Simulation summary

| Formula | Case | Method | Remark | Bader charge on W at the site of attack [e] | Atoms-in-molecules (AIM) net charge of the leaving oxygen [e] | Bader charge q of the N from the incoming molecule [e] | net atomic charge of the transferred H from Bader analysis [e] |
|---|---|---|---|---|---|---|---|
| amorphous WO$_3$ network | reaction W-O + NH3 → W-NH2 + H-O of one molecule with one W-O bond, at one 1.7 Å bond picked as typical, with the attacked W bonded to 5 O, and the leaving O to 1 W, with the molecule beside it, before it reacts | r2SCAN+rVV10 | a learned potential made the glass; its cells are open ones, with large voids | 3.03 | -0.81 | -1.24 | 0.46 |